* Ag4P10Pb (R3m): r2SCAN electrons per atom (filled shells, P 3p) 3.6, band centre from the valence band top (filled shells, P 3p) -4.24 eV
* CsHgSe2Tl (P2/c): r2SCAN+rVV10 electrons per atom (filled shells, Cs 5p) 6.0, band centre from the valence band top (filled shells, Cs 5p) -8.54 eV, electrons per atom (filled shells, Tl 6s) 1.8, band centre from the valence band top (filled shells, Tl 6s) -4.76 eV, electrons per atom (filled shells, Tl 6p) 1.3, electrons per atom (filled shells, Hg 5d) 9.9
* C15H14InNOS (P-1): r2SCAN+rVV10 electrons per atom (filled shells, In 5p) 1.0, band centre from the valence band top (filled shells, In 5p) -3.45 eV, electrons per atom (filled shells, C 2p) 2.9, band centre from the valence band top (filled shells, C 2p) -4.93 eV, electrons per atom (filled shells, O 2p) 4.7, band centre from the valence band top (filled shells, O 2p) -4.05 eV
* Ag2La4N (C2/m): r2SCAN electrons per atom (filled shells, La 5d) 2.0, band centre from the Fermi level (filled shells, La 5d) -1.56 eV, electrons per atom (filled shells, La 4f) 0.1, band centre from the Fermi level (filled shells, La 4f) -1.72 eV, electrons per atom (filled shells, Ag 4d) 9.7, band centre from the Fermi level (filled shells, Ag 4d) -5.14 eV
* GeNa2OS2 (Cmc21): r2SCAN electrons per atom (filled shells, Ge 4s) 0.9, band centre from the valence band top (filled shells, Ge 4s) -9.10 eV, electrons per atom (filled shells, Ge 4p) 1.6, band centre from the valence band top (filled shells, Ge 4p) -5.37 eV, electrons per atom (filled shells, O 2p) 5.0, band centre from the valence band top (filled shells, O 2p) -3.76 eV
* AgAl3Au2CaY2 (Amm2): r2SCAN electrons per atom (filled shells, Y 4d) 2.1, band centre from the Fermi level (filled shells, Y 4d) -2.37 eV, electrons per atom (filled shells, Ag 4d) 9.7, band centre from the Fermi level (filled shells, Ag 4d) -5.77 eV, electrons per atom (filled shells, Au 5d) 9.6, band centre from the Fermi level (filled shells, Au 5d) -5.23 eV
* Fe8InTi3 (R3m): r2SCAN electrons per atom (filled shells, In 5p) 2.8, band centre from the Fermi level (filled shells, In 5p) -3.58 eV
* Ga2I4InTl (P2/m): r2SCAN+rVV10 electrons per atom (filled shells, Ga 4s) 2.0, band centre from the valence band top (filled shells, Ga 4s) -4.17 eV, electrons per atom (filled shells, Ga 4p) 1.1, electrons per atom (filled shells, I 5p) 5.1, band centre from the valence band top (filled shells, I 5p) -2.83 eV
* Ra4Au3 (C2/m): r2SCAN electrons per atom (filled shells, Au 5d) 9.9, band centre from the Fermi level (filled shells, Au 5d) -4.70 eV
* Co2CuFe3O24P6 (P1): r2SCAN+U electrons per atom (filled shells, Cu 3d) 8.9, band centre from the Fermi level (filled shells, Cu 3d) -4.95 eV, electrons per atom (filled shells, Co 3d) 6.9, band centre from the Fermi level (filled shells, Co 3d) -4.49 eV, electrons per atom (filled shells, Fe 3d) 5.6, band centre from the Fermi level (filled shells, Fe 3d) -5.71 eV
* Y2CoGeO6 (P21/c): r2SCAN+U electrons per atom (filled shells, Y 4d) 1.2, band centre from the valence band top (filled shells, Y 4d) -3.42 eV, electrons per atom (filled shells, Co 3d) 7.2, band centre from the valence band top (filled shells, Co 3d) -2.63 eV, electrons per atom (filled shells, Ge 4s) 0.6, band centre from the valence band top (filled shells, Ge 4s) -8.02 eV
* Cu2Ga4PdSr (R-3m): r2SCAN electrons per atom (filled shells, Pd 4d) 9.3, band centre from the Fermi level (filled shells, Pd 4d) -3.76 eV, electrons per atom (filled shells, Cu 3d) 9.7, band centre from the Fermi level (filled shells, Cu 3d) -3.48 eV, electrons per atom (filled shells, Ga 4s) 1.3, band centre from the Fermi level (filled shells, Ga 4s) -6.37 eV